bare Ir(111) slab, surface Ir atom (bonded to 9 Ir, and to F of the adsorbate; level with the adsorbate-free surface's top heavy atom; one of 3 alike) beside reacted ClF3 (split into Cl (on Ir) and 3 × F (on Ir)), adsorbate coverage of 0.98 per nm²
functional: r2SCAN on r2SCAN+rVV10 geometries
remark: other products may be lower
ground-state partial charge on Ir from Bader analysis: 0.33 e
final-state partial charge on Ir from Bader analysis, including the charge of the core hole: 0.14 e